Computed values

Al3InPAsSb2 (Amm2) by DFT (LDA) (remark: doubtful: it includes the strain energy of another functional's geometry) → energy of mixing from Al4PAsSb2 and In4PAsSb2 in the Amm2 structure 13.98 meV/atom